{"compound": "Cu(vtms) adsorbed on Al-terminated θ-CuAl2(001)", "system": "vtms: vinyltrimethylsilane, SiC5H12", "method": "rev-vdW-DF2", "minimum Cu-Cu bond length between adsorbate and surface [Å]": 2.37, "nearest surface Al distance from adsorbate Cu [Å]": 2.52, "d_max(Cu-C) within the adsorbate [Å]": 2.08, "C-C bond length of the adsorbed species [Å]": 1.41, "d_max(C-Si) within the adsorbate [Å]": 1.89}